Task: estimate the r2SCAN result for bcc W(100) under a thin melt-quenched TiN layer (layer of 44 atoms per nm², mean of 2 samples, 161 Å² surface cell) (remark: a learned potential made the layer; the bare face reconstructs in this cell).
Answer: mean W–N bond distance across the interface between added atoms and substrate 2.17 Å and mean W–Ti bond distance across the interface between added atoms and substrate 3.02 Å